First-principles data

With PBEsol, we obtain for CrAl2N3 (Pmmn) (remark: not the ground state) a largest local spin magnetic moment μ$_{spin}$ of 2.225 μ_B.
With PBE, we obtain for Ti$_5$ZrN$_6$ (No. 12) a ΔE$_f$ of -1.7 eV per atom.
Calculations on NbRuBa$_2$O$_6$ (No. 123) (+1.5% biaxial strain in the (110) plane) with vdW-DF2 yield a total magnetic moment per atom of 0.1 μ_B/atom.
Calculations on ScInGaN3 (Cm) (-0.8% biaxial strain in the (100) plane) with PBEsol yield an energy relative to the unstrained structure of 1.542 meV atom⁻¹ and an average of the two in-plane principal stresses (tension taken as positive) of -2.017 GPa.
With PBE+U, we obtain for Mn$_3$LuY$_2$O$_9$ (No. 185) a ΔE$_f$ of -3.1 eV per atom.
Calculations on VTa$_2$CN$_2$ (No. 6) with WC (remark: doubtful: it includes the strain energy of another functional's geometry) yield a ΔE$_f$ of -1.0 eV per atom.
With PBEsol, we obtain for ordered Ge$_{0.5}$Si$_{0.5}$O$_2$ (No. 4) a ΔE$_f$ of -2.2 eV per atom.
Calculations on Na$_2$H$_2$OS (No. 6) (+1.6% uniaxial strain along [001]) with PBEsol yield a computed smallest valence-to-conduction band gap at the same k-point of 3.050 eV.
Calculations on VGaTe$_4$ (No. 10) (-1.5% uniaxial strain along [001]) with PW91 yield a total magnetic moment per atom of 0.0 μ_B/atom.
With PBE, we obtain for cubic perovskite lead zirconate a computed smallest valence-to-conduction band gap at the same k-point of 2.403 eV.
Calculations on ScNiAs (F-43m) with GW (G0W0@PBE) yield a computed E$_g$ of 1.0 eV.
Calculations on ordered Mg$_{0.5}$Zn$_{0.5}$HfO$_3$ (No. 146) with PBE yield a density of 7.588 g/cm^3 and a unit cell dimension a of 5.371 Å.